one-shot HSE06 on r²SCAN+rVV10 orbitals and geometries predicts that a free-standing (-111) film of 6 cation layers cut from monoclinic (P21/c) ZrO2 (bare, doped with 1 Ti for Zr per 44 Å² cell, dopants in the second cation layer) (remark: the same calculation in r2SCAN+rVV10 missed its lab check) has a dopant segregation energy from the center of the film (negative when segregation is favored) of 0.007 eV per Ti.
LDA on r²SCAN+rVV10 geometries gives a substrate-free HfO2 film 6 cation layers thick, cut parallel to the (101) plane of the tetragonal P42/nmc crystal (indexed on a 3.6 × 3.6 × 5.2 Å cell, bare, doped with 1 Ti for Hf per 45 Å² cell, dopants in the outermost cation layer) (remark: the same calculation in r2SCAN+rVV10 missed its lab check; includes the doped film's leaving its phase) a dopant segregation energy from the center of the film (negative when segregation is favored) of -0.496 eV per Ti.
r²SCAN+rVV10 predicts that an unsupported (001) nanosheet comprising 6 cationic layers of orthorhombic Pca21-Hf0.5Zr0.5O2 (polar axis c, Hf and Zr in alternate planes, 1×2 cell, with 2 × (OH⁻ added on the positive face and H⁺ added on the negative face), doped with 1 Ti for Hf per 53 Å² cell, dopants in the outermost cation layer at the polarization's negative face) (remark: this method missed its lab check) has a dopant segregation energy from the center of the film (negative when segregation is favored) of -0.623 eV per Ti.